DFT results

chalcopyrite cadmium silicon arsenide
functional: HSE06 hybrid DFT
calculated largest spacing between adjacent energy levels near the Fermi level: 1.426 eV
calculated energy separation between the highest filled and lowest empty states: 1.426 eV
measured: band gap 1.6 eV

indium disilicate (In$_2$Si$_2$O$_7$) in C2/m, monoclinic, W incorporated on the In sublattice, site fraction 1/6
functional: DFT (PBEsol)
remark: doubtful: two programs disagree under PBEsol
largest on-site spin moment: 1.434 Bohr magnetons

Ti$_4$Si$_2$CN in P$\bar{3}$m1, trigonal, Al incorporated on the Si sublattice, site fraction 1/8
functional: MS-B86bl
remark: doubtful: it includes the strain energy of another functional's geometry
energy of substitution: 0.17 eV

Sc$_3$Ru$_3$Ge$_2$Si in P$\bar{6}$2m, hexagonal, (10$\bar{1}$0)-oriented surface, slab thickness = 12.0 Å
functional: r2SCAN meta-GGA
density of states N(E) averaged over approximately E$_F$ ± 0.2 eV: 0.450 states/eV per atom

Zn$_4$STe$_3$ in P3m1, trigonal, Sb incorporated on the Te sublattice (site 2 of 3), site fraction 1/12
functional: DFT (PBEsol)
remark: doubtful
calculated largest spacing between adjacent energy levels near the Fermi level: 0.211 eV

Li$_2$Sb in P31c, trigonal, Cu incorporated on the Li sublattice (13-fold site), site fraction 1/36
functional: DFT-LDA
remark: doubtful: it includes the strain energy of another functional's geometry
energy of substitution: 1.50 eV

TiMo$_3$ in Immm, orthorhombic, (0 1 0)-oriented surface, slab thickness = 6.6 Å
functional: HSE06 hybrid DFT
remark: doubtful: it includes the strain energy of another functional's geometry
E$_{surf}$: 3.12 J/m2

LiLuTe$_2$ in P$\bar{3}$m1, trigonal
functional: optB86b-vdW
calculated largest spacing between adjacent energy levels near the Fermi level: 0.989 eV
calculated energy separation between the highest filled and lowest empty states: 0.989 eV

Cd$_2$ZnSeTe$_2$ in Cmc2$_1$, orthorhombic, (1 0 0)-oriented surface, slab thickness = 13.2 Å
functional: HSE06 hybrid DFT
E$_{surf}$: 0.23 J/m2

Ti4NbAl5 in Cm, neutral Al vacancy (next to 5 Al and 7 Ti), 30-atom cell, from the pure elements
functional: DFT (PBEsol)
formation energy E$_f$: 2.66 eV

MoIrAl, (001)-oriented film, ~11 Å thick ({10-10} of the parent hexagonal lattice), outermost Al replaced by Ru
functional: DFT (PBEsol)
calculated bandgap energy: 0.00 eV

fcc gold, substitutional Cd, site fraction 1/27
functional: r2SCAN+SOC
remark: doubtful
density of states N(E) averaged over approximately E$_F$ ± 0.4 eV: 0.311 states/eV per atom